First-principles data

With HISS, we obtain for As replacing Ga near the interface between an Al2O3 overlayer and cation-terminated In0.5Ga0.5As(001) (0.6 Å into the In0.5Ga0.5As from interface 1, the upper cation-terminated (001) face of In0.5Ga0.5As against Al2O3, at a site bonded to 2 As + 2 O) (remark: one site in one model; one charge is only metastable; not converged with the cell's size; the same calculation in HSE06 missed its lab check) a 0/-1 CTL relative to the In0.5Ga0.5As VBM of 1.81 eV and a 0/-2 CTL relative to the In0.5Ga0.5As VBM of 1.86 eV. Calculations on CuAl2 (I4/mcm) (C16 structure, in tension along [001], other stresses relaxed) with r2SCAN (remark: this method missed its lab check; the functionals may not fail in the same way) yield a theoretical tensile strength, taken at the first true-stress peak of 7.18 GPa and an ideal strength to Young's modulus ratio of 0.042. With r2SCAN, we obtain for Nb hopping between interstitial positions in NiSi (Pnma, orthorhombic) (axes b < a < c) (remark: not checked against measurements; the whole cell distorts, so it may depend on the cell's size) a migration barrier Em (∥ [010]) of 2.50 eV, an activation energy for migration within the (001) plane of 2.66 eV, a 3D migration barrier of 2.84 eV, a solution energy at the highest saddle point, relative to bulk Nb of 4.99 eV and an activation energy for migration as a true interstitial, with no stop on a host atom's site of 1.47 eV. With LAK + Landauer transport, we obtain for the fcc Rh(111) / ~10 Å melt-quenched Ta2N / fcc Rh(111) junction (the lowest in energy of 3 small samples, listed from the bottom up, close-packed rows parallel, the two leads aligned) (remark: the same calculation in r2SCAN missed its lab check on sharp joins of pure metals; a learned potential made the glass; the film has at least partly crystallized) a resistance–area product (RA) of 3.18 fΩ m², a mean electron reflection probability of 87.7 % and an area-normalised Landauer conductance, G/A of 0.2756 ×10¹⁵ S/m². Calculations on the band of the antisymmetric C-H stretch of CH3 bonded to Si (6 modes per cell) at the reacting site after the step O-H* + SiMe3(NMe2) → O-SiMe3* + HNMe2 on AlN(10-10) passivated with one OH group on every outermost Al and one H atom on every outermost N (0.9 nm² cell) with r2SCAN+rVV10 (remark: the product may have lower forms) yield an average interatomic distance in the bonds that stretch of 1.095 Å and a longitudinal Cartesian force constant between the bonded atoms of 29.9 eV/Å². With r2SCAN, we obtain for an As–Zn defect pair (AsGa–ZnGa) in GaAs (charge -1) a q_Bader(As) for one atom 4.4 Å from the defect center of -0.57 e, a Ga Bader charge averaged over 2 atoms located 5.2 Å from the center of the defect of 0.66 e, a Ga Bader charge averaged over 2 atoms located 5.3 Å from the center of the defect of 0.66 e and a q_Bader(Ga) for one atom 6.0 Å from the defect center of 0.66 e. Calculations on an adlayer of Cp on Mo/Si-terminated tetragonal MoSi2(110) (1.61 nm² cell) with rev-vdW-DF2 (remark: not checked against measurements) yield an integral formation energy per adsorbate at 4.3 nm⁻², CH4(g)/H2(g) references of 5.50 eV. With HSE06, we obtain for an In–vacancy defect pair (InZn–VZn) in ZnO (in its lowest form at each charge) (remark: not checked against measurements) a formation energy relative to the unstrained crystal at -1.5% hydrostatic volume strain, charge -1, Fermi energy at the valence band edge of 64 meV, a formation energy relative to the unstrained crystal at +1.5% hydrostatic volume strain, charge -1, Fermi energy at the valence band edge of -89 meV, a formation enthalpy change of the defect in charge state -1 with -2% equibiaxial strain in the (001) plane, Fermi energy at the valence-band edge of 196 meV, a formation enthalpy change of the defect in charge state -1 with +2% equibiaxial strain in the (001) plane, Fermi energy at the valence-band edge of -316 meV, a change in defect formation energy at -1% strain under uniaxial stress along [100] for charge state -1, most favorable orientation, Fermi level at the VBM of 15 meV and a change in defect formation energy at +1% strain under uniaxial stress along [100] for charge state -1, most favorable orientation, Fermi level at the VBM of -56 meV. Calculations on a C–Hf defect pair (CO–HfZr) in monoclinic ZrO2 (P2_1/c, monoclinic) (charge +4, at a 3-fold site of O, C1 symmetry, local vibrational mode: the 3rd highest of 3) with r2SCAN (remark: the structure may be metastable in r2SCAN; may lie within the host's longitudinal optical band) yield a fractional contribution to the kinetic energy of the mode from one oxygen atom located 1.32 Å from the defect carbon of 0.43, a fractional contribution to the kinetic energy of the mode from one oxygen atom located 1.30 Å from the defect carbon of 0.39 and a fraction of the mode's kinetic energy localized on the defect's C atom of 0.14. Calculations on the surface reaction Ru(dmbd)(CO)3* -> Ru(CH3C(CH)C(CH2)CH3)(CO)3* + H* over the (10-15) facet of Ru precovered with 5.9 CO per nm² (1.69 nm² cell, dmbd: 2,3-dimethylbutadiene) with optB88-vdW//rev-vdW-DF2 (remark: the same calculation in rev-vdW-DF2 missed its lab check on clean surfaces' barriers) yield an activation energy (Ea) relative to the adsorbed reactant state of 0.74 eV. Calculations on the band of the Hf-O stretch of OH bonded to two Hf (mixed with the bend of OH bonded to two Hf; 2 modes per cell) at the reacting site after the step O-H* + TaCl5 → O-TaCl4* + HCl on hydroxylated monoclinic HfO2(-111) slab carrying 2.3 bridging and 2.3 terminal OH groups per square nanometer (1.3 nm² cell) with PBEsol (remark: the product may have lower forms) yield an average interatomic distance in the bonds that stretch of 2.092 Å. With HSE06-D3(BJ)//r2SCAN+rVV10, we obtain for the reaction Zn-O-H* + GaMe3 → Zn-O-GaMe2* + CH4 (next cycle's ligand exchange; following O-H* + ZnMe2 → O-ZnMe* + CH4 and then O-ZnMe* + H2O → O-Zn(OH)* + CH4; the grafted Zn is bonded to one O and one OH of the surface) on α-cristobalite SiO2(101) surface with 4.9 single silanol groups/nm² (1.63 nm² cell) an energy of the slab's lowest unoccupied state relative to the vacuum level after reaction and removal of any gas-phase product of -1.46 eV. Calculations on interstitial O in the subsurface of Al/Co-terminated CoAl(110) (the most weakly bound atom of an adsorbed layer of 4.4 O atoms/nm² (3 per cell), with the others left on the surface, most stable site 2.15 to 4.3 Å deep) with r2SCAN+rVV10 on rescaled rev-vdW-DF2 geometries (remark: the same calculation in rev-vdW-DF2 missed its lab check on pure metals; the slab may have a lower magnetic state; magnetic, but relaxed without spin) yield an energy relative to adsorbed O of 3.43 eV. With r2SCAN, we obtain for vacancy-assisted Sb migration in ZrN (Fm-3m, cubic) (on N's site, paired with a vacancy of N, rich limits set by the pure elements or spontaneous vacancies, ignoring other compounds) (remark: this method missed its lab check; diffusion in real samples may be far faster) a diffusion activation energy at the equilibrium vacancy concentration under Zr-rich conditions of 2.91 eV and a diffusion activation energy at the equilibrium vacancy concentration under N-rich conditions of 5.13 eV. With r2SCAN, we obtain for Fe replacing In near the interface of an amorphous HfO2 layer on amorphous In3GaZn2O8 (0.7 Å into the amorphous In3GaZn2O8 from interface 2, at a site bonded to 6 O, Fermi level at the VBM of amorphous In3GaZn2O8, against bcc Fe and tetragonal In) (remark: one site in one model; includes a wider rearrangement of the stack; not converged with the cell's size; not checked against measurements) an E^f (q = +2) of 0.07 eV. Calculations on InSb (F-43m) with Si replacing 1.56% of the In atoms (2.3×10²⁰ cm⁻³) (periodic array of neutral dopants, at the undoped r2SCAN+rVV10 lattice, no spin-orbit coupling) with r2SCAN (remark: not checked against measurements; the band is ill-defined at some k-points) yield a doped-to-undoped band velocity ratio at the Fermi surface, corrected for supercell band folding of 1, a Bloch character of the unfolded band at the Fermi energy of 94 %, a proportion of the band's wavefunction weight on Si sites at E = EF of 2.1 % and a pre-doping band weight on the replaced atom at EF of 0.8 %.